First-principles data

Task: estimate the GLLB-SC result for the (010) surface of GaAlAsSb (Pmc21) (7.2 Å film).
Answer: calculated E$_g$ (direct) 0.937 eV

Q: What does optB88-vdW give for the (110) surface of CrIr5 (P4/mmm) (3.8 Å film)?
A: The vacuum work function is 5.31 eV.